First-principles data

- β-MoB<sub>2</sub> (R-3m, no. 166), substitutional lead on the molybdenum site, 1 in 8: mBEEF (remark: doubtful: it includes the strain energy of another functional's geometry) substitution energy 7.07 eV
- DyNi₄Cd (F4̄3m): HSE06 hybrid DFT (remark: not the ground state) density of states within about 0.4 eV of the Fermi level 0.836 states/eV per atom, spin polarisation near the Fermi level -71.88 %, largest spin moment on one atom 4.562 μB
- Rb<sub>2</sub>CaSn<sub>2</sub>Se<sub>4</sub> (C2/m, no. 12), (010) face, 8.3 Å film: HSE06 hybrid DFT mean distance to the nearest neighbour 2.757 Å, distance between the film's outermost nuclei 7.049 Å, shortest distance between two atoms 2.514 Å
- In<sub>7</sub>NP<sub>6</sub> (Imm2, no. 44), neutral indium-site vacancy (site 4 of 4), 28-atom cell, from the pure elements: DFT-LDA (remark: doubtful: it includes the strain energy of another functional's geometry) defect formation energy 4.21 eV
- rock-salt TiC, substitutional magnesium on the titanium site, 1 in 27: r2SCAN meta-GGA lattice constant a 4.335 Å, mean distance from the doped site to its 6 nearest neighbours 2.237 Å, change in volume per atom 0.492 %
- zinc-blende AlAs (F-43m), Ir substituting for Al, 1 in 27: r²SCAN+D3(BJ)-ATM (remark: doubtful) net spin moment of the cell 0.250 μB, largest spin moment on one atom 0.095 μB
- TaWMo<sub>2</sub>P<sub>4</sub> (P3m1, no. 156), (11-20) face, 6.4 Å film: HSE06 hybrid DFT work function 4.46 eV
- HfCo<sub>6</sub>Si<sub>6</sub> (P6/mmm, no. 191), substitutional iron on the cobalt site, 16.7% Fe: v2-sregTM density of states within about 0.4 eV of the Fermi level 0.601 states/eV per atom, spin polarisation near the Fermi level -15.97 %, net spin moment of the cell 1.395 μB, largest spin moment on one atom 1.022 μB
- VZn<sub>3</sub>Pt<sub>5</sub> (Imm2, no. 44): r2SCAN meta-GGA (remark: doubtful: the cells may be in different spin or electronic states, so their differences needn't come from the stated change) volume 14.5 Å³/atom
- Zr<sub>2</sub>TiVN<sub>4</sub> (R3m, no. 160), substitutional chromium on the vanadium site, 1 in 4: r²SCAN+rVV10 (remark: doubtful: it includes the strain energy of another functional's geometry) substitution energy 0.05 eV
- Nb<sub>2</sub>Al<sub>3</sub> (C2/m, no. 12), (001) face, 14.3 Å film: optB86b-vdW work function 3.59 eV
- CaMg<sub>2</sub>N<sub>2</sub> (P-3m1, no. 164), substitutional selenium on the nitrogen site, 1 in 12: r2SCAN meta-GGA lattice constant a 3.586 Å, lattice constant c 6.217 Å, mean distance from the doped site to its 4 nearest neighbours 2.532 Å, change in volume per atom 5.905 %
- Zr<sub>5</sub>P<sub>2</sub>S<sub>4</sub> (R-3m, no. 166), substitutional arsenic on the phosphorus site, 1 in 6: DFT-LDA density of states within about 0.4 eV of the Fermi level 0.363 states/eV per atom
- Ta5As2P3 (P-6m2), neutral Ta vacancy (site 3 of 3), 30-atom cell: rev-vdW-DF2 density of states within about 0.4 eV of the Fermi level 0.495 states/eV per atom
- PtRh<sub>2</sub>S<sub>4</sub> (I4<sub>1</sub>/amd, no. 141), substitutional selenium on the sulfur site, 1 in 16: r2SCAN meta-GGA lattice constant a 7.049 Å, lattice constant c 9.751 Å, mean distance from the doped site to its 4 nearest neighbours 2.451 Å, change in volume per atom 0.955 %
- RuRhZnSn (F-43m, no. 216): HSE06 hybrid DFT density of states within about 0.2 eV of the Fermi level 0.233 states/eV per atom, mean Fermi velocity 9.722 10⁵ m/s